compound, case, theory, remark, energy with respect to the bulk monoclinic (P21/c) phase and isolated H2O at 0 K [meV per cation]
vacuum-separated HfO2 (112) slab containing 8 cation planes and constructed from the tetragonal structure (space group P42/nmc), "Miller indices referred to a 3.6 × 3.6 × 5.2 Å cell, 2 H2O adsorbed per 36 Å² surface cell on each side", PBEsol on r²SCAN+rVV10 geometries, not checked against measurements; it may have no barrier to the lower form; only metastable, 186.7
freestanding (111)-oriented monoclinic ZrO2 (P21/c) thin film with a thickness of 5 cation layers, "double-sided H2O adsorption, 3 per side per 49 Å² cell", r²SCAN+rVV10, not checked against measurements, 34.6